DFT results

Crystal; System; Method; Remark; Energy (enthalpy) relative to AcBbA BcCaB stacking [meV per unit cell]; Interlayer spacing between the facing atomic planes [Å]
bilayer of α-In2Se3-type In2S3 (fourfold side down) on α-In2Se3-type In2S3 (fourfold side up) midway between AcBbA BcCaB and AcBbA CaAbC stacking; P⊥ = 2 GPa, sites bottom → top, anions uppercase; optB86b-vdW; "not checked against measurements; a layer's own planes slip at some shifts, so it may keep its form only by symmetry"; 42.11; 2.808